Computed values

Q: What does r2SCAN give for the recoil ejection of MgF3 from the surface of fluorinated MgO(111), with 13.1 bridging F per nm² (kick along the outward normal to the group MgF3 as a whole with ligands that it shared with its neighbours, which has 3 Mg-O and 6 F-Mg bonds to the surface and whose Mg lies 0.96 Å below the highest atom, 0.91 nm² cell at 0 K)?
A: The mean Bader charge on the bonded O neighbors before the kick is -1.66 e.

Q: What does r2SCAN give for the recoil ejection of HfF2 from the surface of originally bare monoclinic HfO2(-111) on which O has been replaced by 2 F at 0.8 per nm² (HfF2 with its shared ligands kicked outward normal to the surface, its Hf bonded to 5 surface O atoms and its F atoms making 3 bonds to surface Hf, Hf 1.23 Å under the uppermost atom, 1.31 nm², 0 K)?
A: The mean Bader charge on the bonded O neighbors before the kick is -1.30 e.